Q: What does r²SCAN give for α-Sr2CrO4 (I4/mmm) (spins up-up-down)?
A: The total magnetic moment per atom is 0.1 μB/atom.